DFT results

With a collision-limit estimate on PBE0-D3(BJ), we obtain for the gas-phase reaction RuCpCl(CO)2 → RuCpCl(CO) + CO (remark: not checked against measurements) a log10 of an upper bound on the high-pressure rate constant in s⁻¹ (200 °C) of -0.3, a log10 of an upper bound on the high-pressure rate constant in s⁻¹ (300 °C) of 2.9 and a log10 of an upper bound on the high-pressure rate constant in s⁻¹ (400 °C) of 5.1.
With a collision-limit estimate on CCSD(T)//PBE0-D3(BJ), we obtain for the gas-phase reaction [Cu(NH2)]2 → 2 Cu(NH2) (remark: not checked against measurements) a log10 of an upper bound on the high-pressure rate constant in s⁻¹ (200 °C) of -9.6, a log10 of an upper bound on the high-pressure rate constant in s⁻¹ (300 °C) of -4.8 and a log10 of an upper bound on the high-pressure rate constant in s⁻¹ (400 °C) of -1.3.